At the HISS level, the (001) surface of KAuS3 [C2/c] (3.4 Å film) shows an ionization potential of 5.9 eV.

At the rev-vdW-DF2 level, CeRu2P2 [I4/mmm] shows a density of states N(E) averaged over approximately EF ± 0.2 eV of 1.159 states/eV per atom.

According to DFT-PBEsol, a neutral silicon vacancy (VSi) (site 5 of 7) in Ti₃WGeSi₇ [#3] (36-site supercell, all Δμ = 0 relative to the elemental phases) has an E_form of 2.5 eV.

At the TM level, the (100) surface of Ta3TiC4 [I4/mmm] (11.0 Å film) shows a density of states N(E) averaged over approximately EF ± 0.2 eV of 0.411 states/eV per atom.

According to DFT-r2SCAN, a germanium substitutional on antimony (GeSb) in ullmannite-type IrSbSe (substituted fraction x = 1/8) has an a of 6.203 Å, a mean dopant–neighbour distance over the 4 closest atoms of 2.539 Å and a relative change in volume per atom of -1.292 %.

According to DFT-r2SCAN, a (0001) slab of Co₂AgSn₄ [#166] (9.0 Å thick film) has an electron work function of 4.3 eV.

According to DD-RSH-CAM+SOC, BaScAuSe3 [Cmcm] has a calculated largest gap near EF of 1.763 eV and a calculated electronic gap between occupied and empty levels of 1.763 eV.

At the DFT-PBEsol level, an iridium substitutional on cobalt (IrCo) in Y₃Fe₇Co₂ [#12] (substituted fraction x = 1/6) shows an a of 8.582 Å, a lattice parameter b of 4.956 Å, a lattice parameter c of 8.616 Å, a mean dopant–neighbour distance over the 6 closest atoms of 2.499 Å and a relative change in volume per atom of 0.785 %.